Calculated properties

ordered PbSe0.875Te0.125 [C2/m]; PBEsol; volume 28.9 Å³/atom
SnGe2S3 [I4/mmm]; PET-MAD-S 1.6 (machine-learned potential); volume 21.8 Å³/atom
VMoAs2 [P3m1]; LDA; volume 15.0 Å³/atom
Zn2CdO3 [I-4m2], +1.5% (001) biaxial strain; LDA; volume 12.6 Å³/atom
FeMnGe2 [P2_1]; PET-OMat-S (machine-learned potential); volume 13.2 Å³/atom
Fe4PtNi3 [Cmmm]; PBE; volume 12.0 Å³/atom
Ti3WO8 [P2/m], under 7.5 GPa; PET-MAD-S 1.6 (machine-learned potential); volume 10.3 Å³/atom
Mo2NbW [P2/m]; PBEsol; volume 15.9 Å³/atom
MnPtNi6 [P4/mmm]; MACE-MPA-0 (machine-learned potential); volume 11.8 Å³/atom
Zn2AgPt2Gd [Imm2], +1.2% (001) biaxial strain; PET-OMat-S (machine-learned potential); volume 17.8 Å³/atom
InGaNAs [P3m1], +1.6% biaxial strain in the (0001) plane; PBEsol; volume 19.0 Å³/atom
wurtzite aluminum phosphide; PET-OMat-S (machine-learned potential); volume 20.9 Å³/atom
InNi2Ge [Fm-3m]; MACE-MPA-0 (machine-learned potential); volume 14.5 Å³/atom
BaCaTi2O6 [Pm], at 12 GPa; PBEsol; volume 11.4 Å³/atom
InB5N6 [P-62m], under 6 GPa; r2SCAN+D3(BJ); volume 9.2 Å³/atom
ordered In0.5Al0.5Sb0.5As0.5 [Pmm2]; r2SCAN; volume 28.7 Å³/atom